crystal	case	theory	remark	result
a free-standing (001) film of 4 cation layers cut from polar orthorhombic (Pca21) ZrO2	polar axis c, bare, faces named by its polarization as cut	r²SCAN+rVV10	not checked against measurements; the film left that phase as it relaxed, and what it became depends on the search	surface excess energy per unit area relative to the parent crystal, averaged over both sides 1.723 J m-2; energy above the bulk monoclinic (P21/c) polymorph 752.6 meV per cation; vacuum level on the side the polarization points toward minus that on the opposite side 0.00 eV
free-standing (111) slab of polar orthorhombic (Pca21) Hf0.5Zr0.5O2 with 2 cation layers	spontaneous polarization along c, Hf and Zr on alternating atomic planes, 2:1 F-for-O exchange, 4 O replaced per 45 Å² of each surface	one-shot HSE06 on r²SCAN+rVV10 orbitals and geometries	not checked against measurements; includes the effect of the field from its faces' net charge; it may have no barrier to the lower form; only metastable	excess energy normalised to surface area, averaged over both sides, taking the crystal and free HF and H2O at 0 K as zero -0.673 J m-2; E − E_ref (ref.: bulk monoclinic P21/c with isolated HF and H2O at 0 K) -410.6 meV per cation; ΔE_rxn per O exchanged for 2 F (clean-slab reference, HF consumed, H2O formed, negative if favored) -1.319 eV
free-standing (101) slab of polar orthorhombic (Pca21) HfO2 with 8 cation layers	polar c axis, 3 NH substituting for O per face in a 36 Å² surface cell	r²SCAN on r²SCAN+rVV10 geometries	not checked against measurements; includes the effect of the field from its faces' net charge; it may have no barrier to the lower form; only metastable	excess energy normalised to surface area, averaged over both sides, taking the crystal and free NH3 and H2O at 0 K as zero 3.337 J m-2; E − E_ref (ref.: bulk monoclinic P21/c with isolated NH3 and H2O at 0 K) 1009.1 meV per cation; reaction energy relative to the bare film per O replaced by NH, with NH3 consumed and H2O released (negative if favorable) 0.938 eV